First-principles data

* tetragonal HfNb4N5 in I4/m: HSE06 calculated E_g 0.00 eV
* monoclinic SnGe2(001) surface in C2/m, 8.2 Å film, hydrogen-capped: r²SCAN+rVV10 electron affinity χ 3.75 eV
* InAl3P4 in R3m, neutral Al vacancy (site 1 of 3), 32-atom cell: LAK (remark: doubtful: the moment doesn't fit the electron count, so bands are partly filled on this k-mesh) total spin moment per cell 1.444 μ_B, largest on-site spin moment 0.223 μ_B
* orthorhombic Zr4TiZn in Cmmm: r2SCAN density of states within about 0.2 eV of the Fermi energy 1.165 states/eV per atom